clean (110) facet of Mo, reaction MoO2Cl2 → MoO2Cl* + Cl* at a full inhibitor layer of methanethiol (bound by MeSH → CH3S* + ½ H2; 7.8 per nm²), less one molecule per cell,, 1.54 nm² cell | r²SCAN+rVV10 | Bader net atomic charge of the reacting Cl at the saddle point -0.69 e
W(110) at a terrace loading of 0.9 Cl/nm², etch step *WOCl + *Cl → WOCl2(g) (the W is an adatom, and takes Cl from the terrace), 1.13 nm² cell | r²SCAN+rVV10 | QTAIM charge of the reacting Cl atom in the transition state -0.59 e
Ru(0001) at a terrace loading of 4.0 Cl/nm², etch step *RuO + *Cl → RuOCl(g) (the Ru is an adatom, and takes Cl from the terrace), 1.01 nm² cell | r²SCAN+rVV10 | QTAIM charge of the reacting Cl atom in the transition state -0.47 e
clean TiN(100), reaction TiCl4 → TiCl3* + Cl* at a full inhibitor layer of acetylacetone (enol) (bound by Hacac → C5H7O2* + ½ H2; 3.4 per nm²), 1.78 nm² cell | r²SCAN+rVV10 | Bader net atomic charge of the reacting Cl at the saddle point -0.69 e